DFT results

[DFT-r2SCAN] (0001)-oriented Pd2YBaAs2 surface [P-3m1], a half-occupied layer of Ba termination above PdAs: WF = 1.39 eV
[r2SCAN with HSE06 band edges] Be2SrN2 [I4/mcm], Li on the Sr site (Li_Sr), optimal growth conditions for forming the defect (remark: further charges may be stable): E_form at the VBM (q = 0) = 2.88 eV, E_form at the VBM (q = -1) = 3.37 eV
[DFT-HSE06] (10-2)-oriented SnPO3F surface [P2_1/c], F (out of OF) termination above O (out of OF) and O, from the bulk band edges: conduction band minimum below the vacuum level = 2.96 eV
[r2SCAN+rVV10] AlNiTe [R3m]: atomic volume = 19.6 Å^3/atom